Simulation summary

We ran HSE06 on BaSrBi₄O₁₂ in C2/m (ε_biax = -0.8% in the (001) plane) and found that its computed direct band gap is 2.775 eV.
We ran CAM-B3LYP on TlOCl in Pmmn and found that its computed direct band gap is 4.899 eV.